Computed values

Task: estimate the PBE result for a sheet of HfVSe2Te2 (+1% uniaxial strain along a shortest lattice vector).
Answer: density of states within about 0.2 eV of the Fermi level 0.537 states/eV per atom, spin polarisation near the Fermi level 72.00 %, largest spin moment on one atom 1.430 μB, energy relative to the unstrained cell 0.633 meV/atom and uniaxial stress, positive in tension 0.466 N/m

Task: estimate the LDA result for Ti3AlN (space group Pm-3m).
Answer: lowest optical phonon at the zone centre (negative if imaginary) 119.2 cm⁻¹